La2ZnZr [P4mm, #99]; r2SCAN; Zn 3d electron count per atom (filled states) 9.9; barycentre of the filled part of the Zn 3d band referenced to the Fermi energy -7.25 eV
Ba2NiO6Te [Fm-3m, #225]; r2SCAN+U; Te 5p electron count per atom (filled states) 1.2; tellurium 5p band centre (filled states only, valence band top at zero) -5.21 eV; O 2p electron count per atom (filled states) 5.2; oxygen 2p band centre (filled states only, valence band top at zero) -1.92 eV
Cl2N2Pb [C2/m, #12]; r2SCAN+rVV10; Cl 3p electron count per atom (filled states) 5.5; chlorine 3p band centre (filled states only, valence band top at zero) -1.67 eV
AmO6Sr2Yb [P21/c, #14]; r2SCAN; Am 5f electron count per atom (filled states) 5.8; americium 5f band centre (filled states only, valence band top at zero) -1.26 eV; O 2p electron count per atom (filled states) 4.9; oxygen 2p band centre (filled states only, valence band top at zero) -2.38 eV